Simulation summary

| compound | symmetry | system | experiment | theory | remark | result |
|---|---|---|---|---|---|---|
| Si<sub>3</sub>N<sub>4</sub> (silicon nitride) | - | (0001) slab, ~7 Å thick, outermost N replaced by Sb | - | HSE06@PBE | - | calculated minimum direct band gap 2.385 eV |
| MgCdGa4O8 | R3m | - | - | WC | doubtful | m<sub>h</sub>* (harmonic average over directions) 2.755 mₑ |
| Li2PtOsO6 | R-3 | neutral Li vacancy, 40-atom cell, from the pure elements | - | DFT (PBE) | - | defect formation energy 3.39 eV |
| CrWNb<sub>2</sub>N<sub>2</sub> | P4mm, tetragonal | - | - | DFT (PBE) | - | length of lattice vector a 3.065 Å; cell length c 7.606 Å |
| ZnSnN<sub>2</sub> (zinc tin nitride) | Pca2<sub>1</sub>, orthorhombic | (100) slab, film thickness 14.8 Å | - | DFT (PBE) | - | mean nearest-neighbour distance 2.022 Å; slab thickness between the outermost nuclei 12.78 Å; separation of the closest pair of atoms 1.904 Å |
| MoN (molybdenum mononitride) | I4/mmm, tetragonal | (110) slab, film thickness 6.0 Å | - | DFT (PBE) | - | mean nearest-neighbour distance 2.019 Å; slab thickness between the outermost nuclei 4.184 Å; separation of the closest pair of atoms 1.986 Å |
| GaSr<sub>3</sub>N<sub>3</sub> | P6<sub>3</sub>/m, hexagonal | (0001) slab, film thickness 8.1 Å | - | DFT (PBE) | - | calculated minimum direct band gap 0.878 eV |
| PbSn<sub>2</sub>S<sub>3</sub> | P-3m1, trigonal | (10-10) slab, film thickness 10.8 Å | - | DFT (PBE) | - | valence band maximum below the vacuum level 4.66 eV |
| VW2Si6 | Fmmm | (001) surface, 20.4 Å film | - | DFT (PBE) | - | density of electronic states g(E) within roughly 0.2 eV on either side of the Fermi level 0.464 states/eV per atom |
| TaNbAsP | Pc | (010) surface, 14.3 Å film | - | r2SCAN meta-GGA | - | valence band maximum below the vacuum level 4.18 eV |
| diamond cubic Si | Fd-3m | - | band gap = 1.1 eV (diamond structure, 0 K) | DFT (PBE) | - | calculated maximum gap around the Fermi energy 0.607 eV; calculated highest occupied to lowest unoccupied eigenvalue gap 0.607 eV |
| Pb<sub>2</sub>Mn<sub>2</sub>Ca | I4/mmm, tetragonal | (100) slab, film thickness 4.5 Å | - | DFT (PBE) | not the ground state | magnetic moment 1.59 μ_B/atom |
| Cd<sub>3</sub>ZnS<sub>3</sub>Se | Cm, monoclinic | - | - | Stillinger-Weber (force field) | - | B<sub>0</sub> 64 GPa |
| Pd2Cd3HgAl2 | Pm | - | - | DFT (PBEsol) | - | calculated density 9.088 g/cm³; mean nearest-neighbour distance 2.654 Å; length of lattice vector a 6.738 Å; b-axis length 3.197 Å; cell length c 6.859 Å; conventional unit cell angle β 95.63 deg |
| Ta2W2Mo | Fmm2 | - | - | PET-MAD-S 1.6 (machine-learned potential) | - | lowest zone-center optical phonon frequency (negative if imaginary) 61.17 1/cm |
| Sn<sub>2</sub>SiGeO<sub>8</sub> | Pmmm, orthorhombic | - | - | SCAN | - | E<sub>form</sub> -2.00 eV/atom |